{"formula": "4H polytype of SiC (P6₃mc) in which germanium occupies 1.56% of the silicon sites (7.6×10²⁰ dopants per cm³)", "case": "periodic array of neutral dopants, site beside 4 C (hexagonal), at the undoped r2SCAN lattice, a competing form, moved to the site beside 4 C (quasi-cubic), site symmetry 3m", "xc": "r2SCAN", "remark": "not checked against measurements", "E − E(preferred form, site symmetry 3m) [eV]": 0.03, "mean bond distance between the germanium atom and its first neighbours [Å]": 1.955, "shortest Ge nearest-neighbor distance [Å]": 1.954, "longest first-neighbour distance around the germanium atom [Å]": 1.957, "displacement of the Ge atom from its ideal lattice site [Å]": 0.01}
{"formula": "R3m InGaZnO4 with 6.25% of the O atoms replaced by F (3.1×10²¹ cm⁻³)", "case": "crystal with Ga and Zn in separate layers, periodic array of neutral dopants, site beside 1 Ga and 3 Zn, at the undoped r2SCAN lattice, a competing form, moved to the site beside 1 Ga and 3 In, site symmetry 3m", "xc": "r2SCAN", "remark": "not checked against measurements", "E − E(preferred form, site symmetry 3m) [eV]": 0.05, "mean bond distance between the fluorine atom and its first neighbours [Å]": 2.256, "shortest F nearest-neighbor distance [Å]": 2.165, "longest first-neighbour distance around the fluorine atom [Å]": 2.287, "displacement of the F atom from its ideal lattice site [Å]": 0.02}
{"formula": "In-substituted 4H-SiC (P63mc, 2.78% of Si atoms replaced, dopant density 1.3×10²¹ cm⁻³)", "case": "periodic array of neutral dopants, site beside 4 C (hexagonal), at the undoped r2SCAN lattice, a competing form, moved to the site beside 4 C (quasi-cubic), site symmetry 3m", "xc": "r2SCAN", "remark": "not checked against measurements", "E − E(preferred form, site symmetry 3m) [eV]": 0.04, "mean bond distance between the indium atom and its first neighbours [Å]": 2.122, "shortest In nearest-neighbor distance [Å]": 2.102, "longest first-neighbour distance around the indium atom [Å]": 2.128, "displacement of the In atom from its ideal lattice site [Å]": 0.03, "total magnetization per dopant atom [μ_B]": 0.76}
{"formula": "P63mc ZnO containing 1.2×10²¹ cm⁻³ of Mo_Zn substitutional defects (2.78% of Zn sites)", "case": "periodic array of neutral dopants, at the undoped r2SCAN lattice, a competing form, site symmetry 3m", "xc": "r2SCAN", "remark": "not checked against measurements", "E − E(preferred form, site symmetry 3m) [eV]": 0.80, "mean bond distance between the molybdenum atom and its first neighbours [Å]": 1.985, "shortest Mo nearest-neighbor distance [Å]": 1.955, "longest first-neighbour distance around the molybdenum atom [Å]": 2.073, "displacement of the Mo atom from its ideal lattice site [Å]": 0.31}
{"formula": "Al-substituted 4H-SiC (P63mc, 6.25% of Si atoms replaced, dopant density 3.0×10²¹ cm⁻³)", "case": "periodic array of neutral dopants, site beside 4 C (hexagonal), at the undoped r2SCAN lattice, a competing form, moved to the site beside 4 C (quasi-cubic), site symmetry 3m", "xc": "r2SCAN", "remark": "not checked against measurements", "E − E(preferred form, site symmetry 3m) [eV]": 0.01, "mean bond distance between the aluminum atom and its first neighbours [Å]": 1.966, "shortest Al nearest-neighbor distance [Å]": 1.952, "longest first-neighbour distance around the aluminum atom [Å]": 1.970, "displacement of the Al atom from its ideal lattice site [Å]": 0.02}
{"formula": "4H polytype of SiC (P6₃mc) in which germanium occupies 0.781% of the carbon sites (3.8×10²⁰ dopants per cm³)", "case": "periodic array of neutral dopants, site beside 4 Si (quasi-cubic), at the undoped r2SCAN lattice, a competing form, moved to the site beside 4 Si (hexagonal), site symmetry 3m", "xc": "r2SCAN", "remark": "not checked against measurements", "E − E(preferred form, site symmetry 3m) [eV]": 0.02, "mean bond distance between the germanium atom and its first neighbours [Å]": 2.162, "shortest Ge nearest-neighbor distance [Å]": 2.157, "longest first-neighbour distance around the germanium atom [Å]": 2.177, "displacement of the Ge atom from its ideal lattice site [Å]": 0.00}
{"formula": "4H polytype of SiC (P6₃mc) in which antimony occupies 0.781% of the silicon sites (3.8×10²⁰ dopants per cm³)", "case": "periodic array of neutral dopants, site beside 4 C (hexagonal), at the undoped r2SCAN lattice, a competing form, moved to the site beside 4 C (quasi-cubic), site symmetry 3m", "xc": "r2SCAN", "remark": "not checked against measurements", "E − E(preferred form, site symmetry 3m) [eV]": 0.02, "mean bond distance between the antimony atom and its first neighbours [Å]": 2.059, "shortest Sb nearest-neighbor distance [Å]": 2.058, "longest first-neighbour distance around the antimony atom [Å]": 2.063, "displacement of the Sb atom from its ideal lattice site [Å]": 0.01}
{"formula": "R3m InGaZnO4 with 25% of the Ga atoms replaced by B (3.1×10²¹ cm⁻³)", "case": "crystal with Ga and Zn in separate layers, periodic array of neutral dopants, at the undoped r2SCAN lattice, a competing form, site symmetry 3m", "xc": "r2SCAN", "remark": "not checked against measurements", "E − E(preferred form, site symmetry 3m) [eV]": 0.48, "mean bond distance between the boron atom and its first neighbours [Å]": 1.774, "shortest B nearest-neighbor distance [Å]": 1.502, "longest first-neighbour distance around the boron atom [Å]": 2.644, "displacement of the B atom from its ideal lattice site [Å]": 0.45}
{"formula": "ZnO (P63mc) with Sb on 2.08% of the Zn sites (8.8×10²⁰ cm⁻³)", "case": "periodic array of neutral dopants, at the undoped r2SCAN lattice, a competing form, site symmetry 1", "xc": "r2SCAN", "remark": "not checked against measurements", "E − E(preferred form, site symmetry 3m) [eV]": 0.03, "mean bond distance between the antimony atom and its first neighbours [Å]": 2.116, "shortest Sb nearest-neighbor distance [Å]": 2.043, "longest first-neighbour distance around the antimony atom [Å]": 2.170, "displacement of the Sb atom from its ideal lattice site [Å]": 0.28}
{"formula": "Ga-substituted 4H-SiC (P63mc, 2.08% of C atoms replaced, dopant density 1.0×10²¹ cm⁻³)", "case": "periodic array of neutral dopants, site beside 4 Si (hexagonal), at the undoped r2SCAN lattice, a competing form, moved to the site beside 4 Si (quasi-cubic), site symmetry 3m", "xc": "r2SCAN", "remark": "not checked against measurements", "E − E(preferred form, site symmetry 3m) [eV]": 0.01, "mean bond distance between the gallium atom and its first neighbours [Å]": 2.167, "shortest Ga nearest-neighbor distance [Å]": 2.142, "longest first-neighbour distance around the gallium atom [Å]": 2.175, "displacement of the Ga atom from its ideal lattice site [Å]": 0.04, "total magnetization per dopant atom [μ_B]": 1}
{"formula": "P-substituted 4H-SiC (P63mc, 2.08% of Si atoms replaced, dopant density 1.0×10²¹ cm⁻³)", "case": "periodic array of neutral dopants, site beside 4 C (quasi-cubic), at the undoped r2SCAN lattice, a competing form, moved to the site beside 4 C (hexagonal), site symmetry 3m", "xc": "r2SCAN", "remark": "not checked against measurements", "E − E(preferred form, site symmetry 3m) [eV]": 0.04, "mean bond distance between the phosphorus atom and its first neighbours [Å]": 1.826, "shortest P nearest-neighbor distance [Å]": 1.823, "longest first-neighbour distance around the phosphorus atom [Å]": 1.836, "displacement of the P atom from its ideal lattice site [Å]": 0.01}
{"formula": "As-substituted 4H-SiC (P63mc, 2.78% of Si atoms replaced, dopant density 1.3×10²¹ cm⁻³)", "case": "periodic array of neutral dopants, site beside 4 C (quasi-cubic), at the undoped r2SCAN lattice, a competing form, moved to the site beside 4 C (hexagonal), site symmetry 3m", "xc": "r2SCAN", "remark": "not checked against measurements", "E − E(preferred form, site symmetry 3m) [eV]": 0.04, "mean bond distance between the arsenic atom and its first neighbours [Å]": 1.932, "shortest As nearest-neighbor distance [Å]": 1.930, "longest first-neighbour distance around the arsenic atom [Å]": 1.939, "displacement of the As atom from its ideal lattice site [Å]": 0.01}
{"formula": "4H-SiC (P63mc) with Al on 2.08% of the Si sites (1.0×10²¹ cm⁻³)", "case": "periodic array of neutral dopants, site beside 4 C (hexagonal), at the undoped r2SCAN lattice, a competing form, moved to the site beside 4 C (quasi-cubic), site symmetry 3m", "xc": "r2SCAN", "remark": "not checked against measurements", "E − E(preferred form, site symmetry 3m) [eV]": 0.01, "mean bond distance between the aluminum atom and its first neighbours [Å]": 1.975, "shortest Al nearest-neighbor distance [Å]": 1.974, "longest first-neighbour distance around the aluminum atom [Å]": 1.979, "displacement of the Al atom from its ideal lattice site [Å]": 0.01}